With r2SCAN, we obtain for Ga2Al2BP5 (R3m) (+1.5% biaxial strain in the (10-10) plane, other dimensions held) (remark: doubtful) a mean electronic relative permittivity of 8.803 and a long-wavelength refractive index (mean over directions) of 2.967.

With HSE06+D3, we obtain for Sn3ZnO4 (Amm2) (-3% biaxial strain in the (001) plane) a volume of 17 Å³ per atom.

Calculations on Ba2ScAgO4 (P4/mmm) with DD-r2SCANH yield a calculated smallest direct gap of 3.944 eV.

Calculations on ZnBeSi2As4 (I-4) with LDA yield a hole mass (harmonic mean over directions) of 0.196 m_e.

Calculations on ZrPdGeSi (Pmn21) (on the lattice of ZrNiGeSi) with r2SCAN yield a calculated band gap of 0.0 eV.

With LDA, we obtain for ZrGeSb (P4/nmm) a volume of 20 Å³ per atom.

With OFR2, we obtain for Nb4MoAl (P4/mmm) an energy of formation of -0.1 eV per atom.

With r2SCAN+rVV10+SOC, we obtain for ordered Al1.5In0.5S3 (R3) (lattice fixed to that of Sc3InS6) a calculated band gap of 1.6 eV.

With PBEsol, we obtain for Ga2AsPSe6Te2 (P1) a mean distance from As to its 4 nearest neighbours of 2.464 Å.

Calculations on TiSe2 (Fd-3m) (on the lattice of TiS2) with r2SCAN yield a lowest optical phonon at the zone centre (negative if imaginary) of 103.8 cm⁻¹.

With vdW-DF-cx, we obtain for Ca2AuZn2 (Immm) a volume of 21 Å³ per atom.

With HSE06, we obtain for Mg3HgS3Se (Cm) an energy of formation of -1.2 eV per atom.